1. Pu2Pt2Ga (space group P4/mbm): r²SCAN (remark: not the ground state) magnetic moment 2.0 μB per atom
2. tetragonal FePt2Rh (space group I-4m2): DFT-LDA magnetic moment 0.8 μB per atom
3. tetragonal Nd2MnReSn2 (space group P-4m2), at a pressure of 4.5 GPa: MVS (remark: doubtful) magnetic moment 0.6 μB per atom
4. L12 FePd3 (space group Pm-3m), -0.8% uniaxial strain along [110]: PBEsol+SOC magnetic moment 1.1 μB per atom; vs experimental value: unstrained FePd3 (Cu3Au type, Pm-3m): saturation moment per atom 1.09 μB (0 K, ordered state)
5. rhombohedral CrNbO3 (space group R-3): rMS-RPBEl magnetic moment 0.4 μB per atom
6. Mg2Co2Sn (space group P4/mbm): r²SCAN magnetic moment 0.5 μB per atom
7. cubic Cs2KVBr6 (space group Fm-3m): AM05 magnetic moment 0.2 μB per atom
8. trigonal CoAg2Cu3 (space group P3m1): GGA-PBEsol magnetic moment 0.3 μB per atom
9. Cr2Se2ClI (space group Pmm2): MVS magnetic moment 1.0 μB per atom
10. rhombohedral Cs4CrSiBr12 (space group R-3m): r2SCAN+rVV10 magnetic moment 0.1 μB per atom
11. rhombohedral KSmSe2 (space group R-3m), uniaxial strain ∥ [11-20]: +2%: HSE magnetic moment 1.2 μB per atom
12. monoclinic RuCo2Pt4Ni (space group P2/m): vdW-DF2 magnetic moment 0.7 μB per atom